Q: What does OFR2 give for Sn2TaZrO6 (space group R3m)?
A: The average volume per atom is 13.9 Å³/atom.

Task: estimate the PBEsol result for LaCoAs (space group I41md).
Answer: average volume per atom 19.6 Å³/atom

Task: estimate the r2SCAN result for CdBe4SSe4 (space group R3m).
Answer: average volume per atom 18.7 Å³/atom

Q: What does LDA give for BTe (space group Fmm2)?
A: The average volume per atom is 20.1 Å³/atom.

Task: estimate the PET-OMat-S (machine-learned potential) result for Cd2ZnC10N4O8H14Cl4 (space group P-1).
Answer: average volume per atom 13.1 Å³/atom

Task: estimate the PBEsol result for RuPt2AgAl4 (space group R-3m).
Answer: average volume per atom 14.2 Å³/atom

Task: estimate the CHGNet 0.3.0 (machine-learned potential) result for Pb2HfNbO6 (space group I4/mmm).
Answer: average volume per atom 14.1 Å³/atom

Q: What does LDA give for Bi3S3Se2 (space group I4/mmm) (remark: doubtful: this method may have relaxed the cell to another structure than the given one)?
A: The average volume per atom is 23.7 Å³/atom.

Task: estimate the EAM (force field) result for Fe2Co5Ni5 (space group C2/m) ((010) plane strained biaxially by -1%).
Answer: average volume per atom 11.0 Å³/atom

Task: estimate the HSE06 result for Sb4Te3 (space group R-3m) (uniaxial strain ε = -1.5% along [11-20]).
Answer: average volume per atom 32.3 Å³/atom

Task: estimate the MACE-MPA-0 (machine-learned potential) result for Ca2RuBiO6 (space group Fm-3m).
Answer: average volume per atom 14.7 Å³/atom

Q: What does rSCAN give for TlAlPo2 (space group I4/mcm) ((001) plane strained biaxially by +4.5%)?
A: The average volume per atom is 36.5 Å³/atom.